GeSi3(110) surface (Pmma), H-terminated 4.1 Å slab
functional: r²SCAN
distance between the film's outermost nuclei other than H: 2.605 Å
shortest distance between two atoms other than H: 2.334 Å

tellurium (P4/mmm)
functional: PBE+D3(BJ)
density of states within about 0.4 eV of the Fermi level: 0.580 states/eV per atom